Compound; Case; Method; Remark; Slab excess energy over the bulk crystal and isolated HF and H₂O at 0 K, divided by the combined area of both faces [J m-2]; Energy with respect to the bulk monoclinic (P21/c) phase and isolated HF and H₂O molecules at 0 K [meV per cation]
a free-standing (001) film of 6 cation layers cut from tetragonal (P42/nmc) HfO2; indexed on a 3.6 × 3.6 × 5.2 Å cell, with 1 × (O replaced by 2 F) on each face per 25 Å² cell; PBEsol on r2SCAN+rVV10 geometries; "not checked against measurements; the film left that phase as it relaxed, and what it became depends on the search"; -0.333; 46.8
free-standing (111) slab of polar orthorhombic (Pca21) Hf₀.₅Zr₀.₅O₂ with 8 cation layers; c as the polar axis, Hf and Zr alternating plane by plane, 4 O removed from each face of the 45 Å² slab cell with 2 F added for each one; r2SCAN on r2SCAN+rVV10 geometries; "not checked against measurements; includes the effect of the field from its faces' net charge"; -1.026; -127.1